DFT results

alpha-cristobalite SiO2 (101) surface carrying 4.9 × 10¹⁴ single silanols/cm², band of the Si-O stretch of OH bonded to Si (mixed with the motion of the slab's own bonds; bend of OH bonded to Hf and Si; 6 modes per cell) at the reacting site after the step O-H* + Hf(OiPr)4 → O-Hf(OiPr)3* + iPrOH, slab model with a cell area of 1.6 nm²; PBEsol (remark: another conformer than in r2SCAN+rVV10; the product may have lower forms); average length of the stretching bonds: 1.626 Å
amorphous HfO2 slab bearing 6.7 OH per square nanometer of surface, band of the Hf-Cl stretch of Cl bonded to Hf (one mode per cell) at the reacting site after the step O-H* + O-HfCl3* → (O)2HfCl2* + HCl (earlier: HfCl4 binds at O-H and loses Cl as HCl), slab model with a cell area of 1.2 nm²; PBEsol (remark: one small patch, and a learned potential made the glass; the product may have lower forms); average length of the stretching bonds: 2.420 Å
AlN(10-10) (bare), band of the symmetric Si-C stretch of CH3 bonded to Si (mixed with the antisymmetric Al-N stretch of N bonded to three Al and Si; the lower in wavenumber of 2 such; one mode per cell) at the reacting site after the step SiMe3(NMe2) → SiMe3* + NMe2*, slab model with a cell area of 0.9 nm²; r²SCAN+rVV10 (remark: the product may have lower forms); average length of the stretching bonds: 1.867 Å; longitudinal interatomic force constant (Cartesian IFC) of the bond: 14.6 eV/Å²; relative contribution of the named vibration to the band: 55 %
uncovered (110) face of molybdenum, band of the Mo-O stretch of O bonded to C and three Mo (the higher in wavenumber of 2 such; one mode per cell) at the reacting site before the step OMe* → H2C=O* + H* (earlier: OMe is adsorbed alone), slab model with a cell area of 1.1 nm²; rev-vdW-DF2; average length of the stretching bonds: 2.134 Å
(0001) surface of β-Si3N4 bearing 6.0 NH2 and 6.0 NH per square nanometer, band of the free N-H stretch of hydrogen-bonded NH2 bonded to Si (the higher in wavenumber of 2 such; one mode per cell) at the reacting site after the step N-HfCl(NH2)2* + NH3 → N-Hf(NH2)3* + HCl (earlier: HfCl4 binds at N-H and loses Cl as HCl, then NH3 replaces the grafted group's Cl with NH2, releasing HCl (twice)), slab model with a cell area of 1.5 nm²; r²SCAN+rVV10 (remark: the product may have lower forms); average length of the stretching bonds: 1.011 Å; longitudinal interatomic force constant (Cartesian IFC) of the bond: 42.1 eV/Å²
bare Ru(0001), band of the antisymmetric C-H stretch of CH2 bonded to O and Ru (one mode per cell) at the reacting site after the step OMe* → H2C=O* + H* (earlier: OMe is adsorbed alone), 1.0 nm² cell; r²SCAN+rVV10 (remark: the product may have lower forms); average length of the stretching bonds: 1.097 Å; longitudinal interatomic force constant (Cartesian IFC) of the bond: 28.8 eV/Å²
hydroxyl-terminated hexagonal La2O3(0001) with a surface OH density of 10.0 nm⁻², band of the antisymmetric La-O stretch of O bonded to Hf and three La (one mode per cell) at the reacting site after the step O-H* + O-HfCl3* → (O)2HfCl2* + HCl (earlier: HfCl4 binds at O-H and loses Cl as HCl), slab model with a cell area of 1.2 nm²; PBEsol (remark: one of several forms of this termination; the product may have lower forms); average length of the stretching bonds: 2.438 Å
uncovered (111) face of iridium, band of the Ir-C stretch of CH2 bonded to C and Ir (2 modes per cell) at the reacting site after the step ZnEt* → Zn* + Et* (earlier: ZnEt2 dissociates at its bond to Et), slab model with a cell area of 1.0 nm²; PBEsol (remark: the product may have lower forms); average length of the stretching bonds: 2.118 Å
GaAs(100)-(2×2), ending in As-S pairs, band of the As-S stretch of S bonded to As and two Ga (one mode per cell), slab model with a cell area of 1.3 nm²; r²SCAN+rVV10; average length of the stretching bonds: 2.358 Å; longitudinal interatomic force constant (Cartesian IFC) of the bond: 5.8 eV/Å²
otherwise Cl-covered Ge(001)-2×1, band of the Ge-H stretch of GeH bonded to three Ge (one mode per cell) at the reacting site after the step SiH4(g) → SiH3* + H* (at the two atoms of one dimer (bare Ge and bare Ge)), 2.6 nm² cell; rev-vdW-DF2 (remark: the product may have lower forms); average length of the stretching bonds: 1.550 Å
Si(100)-(2×1), with one OH and one H on each dimer, and every OH on the same side of the row, band of the symmetric Si-C stretch of CH3 bonded to Si (mixed with the symmetric Si-O stretch of O bonded to two Si; one mode per cell) at the reacting site after the step O-H* + SiMe3(NMe2) → O-SiMe3* + HNMe2, 1.2 nm² cell; r²SCAN+rVV10 (remark: the product may have lower forms); average length of the stretching bonds: 1.860 Å; longitudinal interatomic force constant (Cartesian IFC) of the bond: 15.3 eV/Å²; relative contribution of the named vibration to the band: 61 %
amorphous InGaZnO4 slab bearing 6.9 OH per square nanometer of surface, band of the antisymmetric C-H stretch of CH3 bonded to N (the lower in wavenumber of 2 such; 2 modes per cell) at the reacting site before the step O-H* + O-SiMe2(NMe2)* → (O)2SiMe2* + HNMe2 (earlier: SiMe2(NMe2)2 binds at O-H and loses NMe2 as HNMe2), slab model with a cell area of 1.2 nm²; rev-vdW-DF2 (remark: one small patch, and a learned potential made the glass); average length of the stretching bonds: 1.106 Å